Simulation summary

DFT-PBEsol gives the B1 tantalum monocarbide (110) surface (4.8 Å thick film) (remark: doubtful: it includes the strain energy of another functional's geometry) a surface energy of 3.77 J/m². In the lab, TaC (phase not stated) shows a mean surface energy of 1.29 J/m² (1373 K).

DFT-r2SCAN predicts that TiMo3C2N2 (space group P-3m1) has a density of states within about 0.4 eV of the Fermi level of 0.361 states/eV per atom.